According to RPBE on rescaled r2SCAN geometries, cleavage fracture on a (001) plane decorated with B_Si substitutional defects in moly disilicide (I4/mmm) (C11b, B areal density 2.44 atoms/nm², i.e. 1 per 4 primitive cells of the cleavage plane, no net charge, cleavage between layers separated by 1.33 Å, symmetric Si termination) (remark: not checked against measurements; may be of another magnetic state) has a relaxed ΔW$_{sep}$ per B atom (bulk-to-surface E$_{seg}$, negative if embrittling) of -1.07 eV, a relaxed (W$_{sep}$ − W$_{sep}$,pure)/W$_{sep}$,pure of -9.4 % and a relaxed W$_{sep}$ (total for the two surfaces) of 3.94 J m⁻².